Computed values

formula	system	functional	remark	shortest bond length Si-Co [Å]	longest bond length Si-Co [Å]	shortest bond length Si-Si [Å]	longest bond length Si-Si [Å]	bond length Si-C (to the adsorbate) [Å]
bare CoSi2(111) slab whose topmost trilayer is Si–Co–Si	surface Si atom (bonded to 3 Co and 3 Si, and to C of the adsorbate; level with the adsorbate-free surface's top heavy atom) beside reacted CF3 (split into CF2 (on Co and Si) and F (on Si)), θ = 0.91 nm⁻²	r²SCAN+rVV10	other products may be lower	2.23	2.36	2.58	2.60	1.93